| compound | symmetry | case | theory | remark | result |
|---|---|---|---|---|---|
| InMnCl3 | R3m | - | DFT-PBE | not the ground state; doubtful | hole mass (harmonic mean over directions) 0.562 m_e |
| orthorhombic GeO₂ | C222₁ | - | DFT-PBEsol | doubtful | hole mass (harmonic mean over directions) 4.149 m_e |
| Cd2ZnS3 | I-4m2 | +2% uniaxial strain along [100] | DFT-PBEsol | - | hole mass (harmonic mean over directions) 0.313 m_e; energy relative to the unstrained cell 1.560 meV/atom; uniaxial stress, positive in tension 1.185 GPa |
| ferroelectric LiNbO₃ | - | ε_biax = +3% in the (11-20) plane | DFT-PBEsol | doubtful | hole mass (harmonic mean over directions) 2.130 m_e |
| Sc4AlN5 | R-3m | - | DFT-r2SCAN | - | hole mass (harmonic mean over directions) 0.403 m_e |
| orthorhombic In₂Ga₄AlP₇ | Imm2 | - | PBE+D3(BJ) | - | hole mass (harmonic mean over directions) 0.250 m_e |
| tetragonal Al₄PAs₃ | I-42m | - | mBJ | - | hole mass (harmonic mean over directions) 0.336 m_e |
| rhombohedral YSbI₆ | R3 | - | PBE+D3(BJ) | - | hole mass (harmonic mean over directions) 1.173 m_e |
| In2GaAlO6 | P-6m2 | - | PBE+D3 | - | hole mass (harmonic mean over directions) 1.903 m_e |
| GeTe | - | nanosheet | WC | - | hole mass (harmonic mean over directions) 0.148 m_e |
| monoclinic Zn₂As₂O₇ | C2/m | - | DFT-PBE | - | hole mass (harmonic mean over directions) 1.613 m_e |
| rhombohedral AsI₃ | R-3 | at p = 1 GPa | rev-vdW-DF2 | - | hole mass (harmonic mean over directions) 0.791 m_e |
| trigonal Ga₂AlN₃ | P3m1 | +4.5% [1-100]/[0001] shear strain | DFT-PBE | - | hole mass (harmonic mean over directions) 0.461 m_e; energy relative to the unstrained cell 6.905 meV/atom; shear stress 4.363 GPa |
| tetragonal HfZr₃S₈ | I-42m | at p = 1 GPa | DFT-r2SCAN | - | hole mass (harmonic mean over directions) 0.511 m_e |
| InAlN2 | R3m | +1.6% uniaxial strain along [0001] | DFT-PBE | - | hole mass (harmonic mean over directions) 0.253 m_e; energy relative to the unstrained cell 3.022 meV/atom; uniaxial stress, positive in tension 4.669 GPa |
| rhombohedral Cd₂I₃Cl | R-3m | ε_biax = -0.8% in the (0001) plane | PBE+D3(BJ) | doubtful | hole mass (harmonic mean over directions) 0.799 m_e |
| HfTiZr2O8 | I-42m | +1.5% uniaxial strain along [001] | DFT-PBE | - | hole mass (harmonic mean over directions) 1.690 m_e; energy relative to the unstrained cell 1.754 meV/atom; uniaxial stress, positive in tension 3.547 GPa |
| monoclinic SiGe | Cm | +4.5% [010]/[001] shear strain | DFT-PBEsol | doubtful: the gap is so narrow that the bands may be inverted | hole mass (harmonic mean over directions) 0.125 m_e |
| orthorhombic GaB₂N₃ | Fmm2 | - | LAK | - | hole mass (harmonic mean over directions) 1.122 m_e |
| CuMnO2 | P-1 | - | DFT-PBEsol | doubtful | hole mass (harmonic mean over directions) 2.348 m_e |
| Pd3P2S8 | P-3m1 | -0.5% biaxial strain in the (0001) plane | DFT-r2SCAN | - | hole mass (harmonic mean over directions) 1.206 m_e |
| Na2SnSe3 | P-1 | - | DFT (LDA) | doubtful | hole mass (harmonic mean over directions) 2.281 m_e |
| rhombohedral Ga₅B₂N₇ | R3m | - | DFT (LDA) | - | hole mass (harmonic mean over directions) 0.494 m_e |
| monoclinic BaTi₂O₅ | C2 | - | DFT-r2SCAN | - | hole mass (harmonic mean over directions) 2.843 m_e |